Simulation summary

1. low-density non-crystalline InGaZnO4 (mass density 5.53 g/cm³), O atom (neighbours Ga at 1.98 Å (which has 4 O), Zn at 2.01 Å (4 O), In at 2.09 Å (5 O), Zn at 2.22 Å (5 O); 2.31 Å from the defect) at an O vacancy holding one H (charge -1; as H on metal; the missing O was bonded to 2 In and 1 Ga; nearest metals In at 1.4 Å, In at 2.1 Å, Ga at 2.7 Å, Ga at 3.2 Å and Zn at 3.2 Å): LAK ΔSCF on r2SCAN geometries (remark: not checked against measurements; a learned potential made the glass; it may ionize in a larger cell; metals trap two of the electrons, and in HSE06 such forms are almost never as stable as charge +1; without the cell's charged background, about 0.2 eV higher per unit of positive charge) core-level O 1s binding-energy shift (relative to its element's mean in the defect-free film) -0.62 eV